Calculated properties

BaSrZnN2 [I4mm, no. 107]; r2SCAN; maximum longitudinal piezoelectric stress coefficient 0.40 C/m²; highest longitudinal piezoelectric charge constant d 5.6 pC/N; maximum shear piezoelectric coefficient d 12.0 pC/N; unsigned hydrostatic piezo coefficient dh 4.1 pC/N; maximum longitudinal piezoelectric voltage coefficient 33.4 mV m/N; max. thickness-mode k² 0.7 %
BiNb3(PO4)6 [R3]; r2SCAN; maximum longitudinal piezoelectric stress coefficient 0.24 C/m²; highest longitudinal piezoelectric charge constant d 2.2 pC/N; maximum shear piezoelectric coefficient d 4.3 pC/N; unsigned hydrostatic piezo coefficient dh 3.0 pC/N; maximum longitudinal piezoelectric voltage coefficient 20.5 mV m/N; max. thickness-mode k² 0.4 %
ZnTa2O6 [Imm2]; r2SCAN; maximum longitudinal piezoelectric stress coefficient 3.66 C/m²; highest longitudinal piezoelectric charge constant d 24.5 pC/N; maximum shear piezoelectric coefficient d 64.1 pC/N; unsigned hydrostatic piezo coefficient dh 1.3 pC/N; maximum longitudinal piezoelectric voltage coefficient 35.8 mV m/N; max. thickness-mode k² 6.2 %
Ta2Co2GaSb [I-42d, no. 122]; r2SCAN; maximum longitudinal piezoelectric stress coefficient 0.83 C/m²; highest longitudinal piezoelectric charge constant d 4.3 pC/N; maximum shear piezoelectric coefficient d 7.4 pC/N; unsigned hydrostatic piezo coefficient dh 0.0 pC/N; maximum longitudinal piezoelectric voltage coefficient 16.2 mV m/N; max. thickness-mode k² 0.8 %
MgHfWO6 [P42nm]; r2SCAN; maximum longitudinal piezoelectric stress coefficient 0.15 C/m²; highest longitudinal piezoelectric charge constant d 0.7 pC/N; maximum shear piezoelectric coefficient d 1.5 pC/N; unsigned hydrostatic piezo coefficient dh 0.4 pC/N; maximum longitudinal piezoelectric voltage coefficient 2.6 mV m/N; max. thickness-mode k² 0.0 %
Mg2GaPN4 [Pmn21, no. 31]; r2SCAN; maximum longitudinal piezoelectric stress coefficient 1.23 C/m²; highest longitudinal piezoelectric charge constant d 5.4 pC/N; maximum shear piezoelectric coefficient d 7.7 pC/N; unsigned hydrostatic piezo coefficient dh 0.1 pC/N; maximum longitudinal piezoelectric voltage coefficient 60.0 mV m/N; max. thickness-mode k² 5.5 %
NaZn(CO3)(OH) [Pc, no. 7]; r2SCAN; maximum longitudinal piezoelectric stress coefficient 0.66 C/m²; highest longitudinal piezoelectric charge constant d 15.3 pC/N; maximum shear piezoelectric coefficient d 24.7 pC/N; unsigned hydrostatic piezo coefficient dh 0.3 pC/N; maximum longitudinal piezoelectric voltage coefficient 154 mV m/N; max. thickness-mode k² 5.6 %
CuSc5S8 [F-43m]; r2SCAN; maximum longitudinal piezoelectric stress coefficient 0.08 C/m²; highest longitudinal piezoelectric charge constant d 1.2 pC/N; maximum shear piezoelectric coefficient d 2.1 pC/N; unsigned hydrostatic piezo coefficient dh 0.0 pC/N; maximum longitudinal piezoelectric voltage coefficient 9.4 mV m/N; max. thickness-mode k² 0.0 %
InGa2N3 [Cmc21, no. 36]; r2SCAN; maximum longitudinal piezoelectric stress coefficient 1.07 C/m²; highest longitudinal piezoelectric charge constant d 4.7 pC/N; maximum shear piezoelectric coefficient d 6.4 pC/N; unsigned hydrostatic piezo coefficient dh 0.2 pC/N; maximum longitudinal piezoelectric voltage coefficient 41.0 mV m/N; max. thickness-mode k² 3.2 %
Al5As2PSe3 [Pmm2, no. 25]; r2SCAN; maximum longitudinal piezoelectric stress coefficient 0.16 C/m²; highest longitudinal piezoelectric charge constant d 2.1 pC/N; maximum shear piezoelectric coefficient d 5.0 pC/N; unsigned hydrostatic piezo coefficient dh 0.7 pC/N; maximum longitudinal piezoelectric voltage coefficient 26.8 mV m/N; max. thickness-mode k² 0.3 %
Dy3WO6(BO3) [P63, no. 173]; r2SCAN; maximum longitudinal piezoelectric stress coefficient 0.72 C/m²; highest longitudinal piezoelectric charge constant d 4.7 pC/N; maximum shear piezoelectric coefficient d 10.8 pC/N; unsigned hydrostatic piezo coefficient dh 2.4 pC/N; maximum longitudinal piezoelectric voltage coefficient 33.8 mV m/N; max. thickness-mode k² 1.7 %
Ga2GeTe [I-42d, no. 122]; r2SCAN+rVV10 and r2SCAN; maximum longitudinal piezoelectric stress coefficient 0.39 C/m²; highest longitudinal piezoelectric charge constant d 4.6 pC/N; maximum shear piezoelectric coefficient d 8.5 pC/N; unsigned hydrostatic piezo coefficient dh 0.0 pC/N; maximum longitudinal piezoelectric voltage coefficient 31.5 mV m/N; max. thickness-mode k² 0.9 %
TiV3O8 [Cc, no. 9]; r2SCAN+U and HSE06; maximum longitudinal piezoelectric stress coefficient 0.47 C/m²; highest longitudinal piezoelectric charge constant d 3.1 pC/N; maximum shear piezoelectric coefficient d 4.1 pC/N; unsigned hydrostatic piezo coefficient dh 1.2 pC/N; maximum longitudinal piezoelectric voltage coefficient 17.2 mV m/N; max. thickness-mode k² 0.5 %
CdBeTe2 [I-42d, no. 122]; r2SCAN+rVV10 and r2SCAN; maximum longitudinal piezoelectric stress coefficient 0.03 C/m²; highest longitudinal piezoelectric charge constant d 0.4 pC/N; maximum shear piezoelectric coefficient d 1.4 pC/N; unsigned hydrostatic piezo coefficient dh 0.0 pC/N; maximum longitudinal piezoelectric voltage coefficient 4.6 mV m/N; max. thickness-mode k² 0.0 %
Hf7TiO16 [P1]; r2SCAN; maximum longitudinal piezoelectric stress coefficient 3.34 C/m²; highest longitudinal piezoelectric charge constant d 21.6 pC/N; maximum shear piezoelectric coefficient d 30.1 pC/N; unsigned hydrostatic piezo coefficient dh 24.2 pC/N; maximum longitudinal piezoelectric voltage coefficient 73.2 mV m/N; max. thickness-mode k² 19.7 %
BaGa2O4 [Cmc21, no. 36]; r2SCAN; maximum longitudinal piezoelectric stress coefficient 0.79 C/m²; highest longitudinal piezoelectric charge constant d 8.7 pC/N; maximum shear piezoelectric coefficient d 10.8 pC/N; unsigned hydrostatic piezo coefficient dh 3.3 pC/N; maximum longitudinal piezoelectric voltage coefficient 85.8 mV m/N; max. thickness-mode k² 4.6 %
Zn2SnSiN4 [I-4]; r2SCAN; maximum longitudinal piezoelectric stress coefficient 0.61 C/m²; highest longitudinal piezoelectric charge constant d 2.4 pC/N; maximum shear piezoelectric coefficient d 4.4 pC/N; unsigned hydrostatic piezo coefficient dh 0.0 pC/N; maximum longitudinal piezoelectric voltage coefficient 25.1 mV m/N; max. thickness-mode k² 1.1 %
Mg2FeSbO6 [R3, no. 146]; r2SCAN+U and HSE06; maximum longitudinal piezoelectric stress coefficient 0.51 C/m²; highest longitudinal piezoelectric charge constant d 2.7 pC/N; maximum shear piezoelectric coefficient d 5.4 pC/N; unsigned hydrostatic piezo coefficient dh 0.7 pC/N; maximum longitudinal piezoelectric voltage coefficient 23.1 mV m/N; max. thickness-mode k² 0.7 %
orthorhombic CdP2; r2SCAN; maximum longitudinal piezoelectric stress coefficient 0.05 C/m²; highest longitudinal piezoelectric charge constant d 0.6 pC/N; maximum shear piezoelectric coefficient d 1.3 pC/N; unsigned hydrostatic piezo coefficient dh 0.6 pC/N; maximum longitudinal piezoelectric voltage coefficient 6.2 mV m/N; max. thickness-mode k² 0.0 %
Pr2Be2GeO7 [P-421m]; r2SCAN; maximum longitudinal piezoelectric stress coefficient 0.24 C/m²; highest longitudinal piezoelectric charge constant d 1.5 pC/N; maximum shear piezoelectric coefficient d 2.6 pC/N; unsigned hydrostatic piezo coefficient dh 0.0 pC/N; maximum longitudinal piezoelectric voltage coefficient 15.1 mV m/N; max. thickness-mode k² 0.2 %
ZnIn2Te2Se2 [C2, no. 5]; r2SCAN+rVV10 and r2SCAN; maximum longitudinal piezoelectric stress coefficient 0.24 C/m²; highest longitudinal piezoelectric charge constant d 5.0 pC/N; maximum shear piezoelectric coefficient d 9.4 pC/N; unsigned hydrostatic piezo coefficient dh 0.8 pC/N; maximum longitudinal piezoelectric voltage coefficient 48.5 mV m/N; max. thickness-mode k² 0.8 %
BaSn2O3 [C2, no. 5]; r2SCAN; maximum longitudinal piezoelectric stress coefficient 0.50 C/m²; unsigned hydrostatic piezo coefficient dh 4.7 pC/N; maximum longitudinal piezoelectric voltage coefficient 132 mV m/N; max. thickness-mode k² 3.2 %; maximum effective transverse piezoelectric coefficient e31,f 0.41 C/m²; highest figure of merit for piezoelectric energy harvesting 1.4 GPa
AgBS2 [R3c, no. 161]; r2SCAN; maximum longitudinal piezoelectric stress coefficient 0.12 C/m²; highest longitudinal piezoelectric charge constant d 10.0 pC/N; maximum shear piezoelectric coefficient d 12.0 pC/N; unsigned hydrostatic piezo coefficient dh 4.3 pC/N; maximum longitudinal piezoelectric voltage coefficient 222 mV m/N; max. thickness-mode k² 1.2 %
half-Heusler HfIrSb [F-43m, no. 216]; r2SCAN; maximum longitudinal piezoelectric stress coefficient 0.21 C/m²; highest longitudinal piezoelectric charge constant d 1.3 pC/N; maximum shear piezoelectric coefficient d 2.2 pC/N; unsigned hydrostatic piezo coefficient dh 0.0 pC/N; maximum longitudinal piezoelectric voltage coefficient 7.2 mV m/N; max. thickness-mode k² 0.1 %